DFT results

| formula | space group | functional | result |
|---|---|---|---|
| K4Nd3TbSe8 | R-3m | r2SCAN+rVV10 | dNN(Tb–Se) 2.91 Å; dNN(Nd–Se) 2.96 Å; dNN(K–Se) 3.28 Å |
| Eu1 N3 Np1 | Imma, orthorhombic | r2SCAN meta-GGA | dNN(Np–N) 2.12 Å; dNN(Eu–N) 2.44 Å |
| F1 N3 Sr1 | P21/m, monoclinic | r2SCAN meta-GGA | N–N nearest-neighbor distance 1.16 Å; dNN(Sr–F) 2.45 Å |
| SrCrF5 | C2/c | r2SCAN+U | dNN(Cr–F) 1.87 Å; dNN(Sr–F) 2.37 Å |
| C6H20N2O8P2 | P21/c | r2SCAN+rVV10 | dNN(H–O) 1.01 Å; dNN(H–N) 1.03 Å; dNN(C–H) 1.09 Å; dNN(P–O) 1.51 Å |
| Ag3 S6 Sc2 Y1 | C2/m, monoclinic | r2SCAN meta-GGA | dNN(Ag–S) 2.42 Å; dNN(Sc–S) 2.56 Å; dNN(Y–S) 2.73 Å |
| Ga3 Zn1 | Pm-3m, cubic | r2SCAN meta-GGA | dNN(Zn–Ga) 2.88 Å |
| La2Ti3VO10 | C222 | r2SCAN+U | dNN(Ti–O) 1.82 Å; dNN(V–O) 1.95 Å; dNN(La–O) 2.42 Å |